Calculated properties

Ge3Si (P3m1), (11-20) slab, H-terminated 12.0 Å slab | hybrid DFT (HSE06) | computed smallest valence-to-conduction band gap at the same k-point: 1.662 eV